Compound  Space group  Functional  Result
Tl2LaAcSe4  P2/m  r²SCAN+rVV10  density-of-states mass of conduction electrons 1.3 mₑ; conduction-band effective DOS at 300 K 3.8e+19 cm^-3; energy offset of the second conduction band from the first 0.08 eV; effective hole mass 0.37 mₑ; m*_DOS,h 0.36 mₑ; valence-band effective DOS at 300 K 5.5e+18 cm^-3
NbW₃Mo₈  #65  r²SCAN  average Bader volume per Nb atom 14.2 Å^3; average Bader volume per W atom 16.5 Å^3; average Bader volume per Mo atom 15.9 Å^3
SrAu₂Ge  #63  r²SCAN  mean Bader effective charge Q_B of Sr 1.42 e; mean Bader effective charge Q_B of Au -0.73 e; mean Bader effective charge Q_B of Ge 0.03 e
ScMgRhIn₃  #51  r²SCAN  volume per atom 20.6 Å³/atom
IBr2  P-1  r²SCAN+rVV10  enthalpy of formation -0.05 eV per atom
Mg2Pd3O8  C2/m  r²SCAN shifted to the HSE06 gap  real part of the refractive index for E ∥ a at 589 nm 2.57; b-axis refractive index at 589 nm 2.75; n(589 nm, E ⊥ ab) 2.84
Rh₄AuAl₅  #123  r²SCAN  interband contribution to ε_2 at 3 eV 9.5; interband contribution to ε_2 at 5 eV 5.2
Li3AgBr4  Pmn21  r²SCAN+rVV10  m_e* 0.41 mₑ
Sr₂AgWO₆  #12  r²SCAN shifted to the HSE06 gap  calculated absorption edge offset above E_g 0.12 eV; photon energy hν at the 10 per micron onset of direct absorption 2.01 eV; theoretical maximum power conversion efficiency of a 0.5 μm thick solar cell from direct absorption 20.9 %
Li4CrMoO6  C2  r²SCAN+U  electron mass parallel to the a-axis 3.3 mₑ; effective electron mass in the b direction 7.9 mₑ
Ag2MnSbSe4  Pmn21  r²SCAN+rVV10  DOS at the Fermi level (SOC included) 0.16 per eV per atom
BaInAs  #62  HSE06  calculated band-gap energy 0.00 eV
Sr₉Tl₄H  #87  r²SCAN  spectral width of the hyperbolic regime 0.00 eV; mean ε2 over 800–2500 nm (interband only, no Drude term) 22
CrMn₂InN  #123  r²SCAN + spin-orbit coupling  magnetocrystalline anisotropy K -0.77 MJ/m³; magnetocrystalline anisotropy energy -0.11 meV per magnetic atom
filled skutterudite SmFe₄P₁₂  -  r²SCAN  volume per atom 13.8 Å³/atom
SrCo₂B₂  #139  r²SCAN  unscreened plasma energy of the conduction electrons 2.72 eV; minimum principal-axis bare plasma energy ħω_p,min 2.06 eV; lowest plasmon frequency 13.01 eV; α_s (opaque sample) 58 %; daylight transmission at 10 nm thickness 43 %; spectral width of the hyperbolic regime 0.00 eV